Computed values

orthorhombic ordered Hf$_{0.5}$Ti$_{1.5}$N in Amm2, no. 38, O-on-N substitution (next to 1 Hf and 5 Ti), 1 in 8 by DFT-PBEsol -> average DOS within approximately ±0.4 eV of the Fermi level 0.498 states/eV per atom